Calculated properties

formula	space group	method	largest local moment [Bohr magnetons]	spontaneous magnetization [T]	energy gain of the FM state over the most stable alternative spin configuration [meV per magnetic atom]
Mg7Cd2Fe21O39N	Cm, monoclinic	r2SCAN	3.92	1.15	-161.8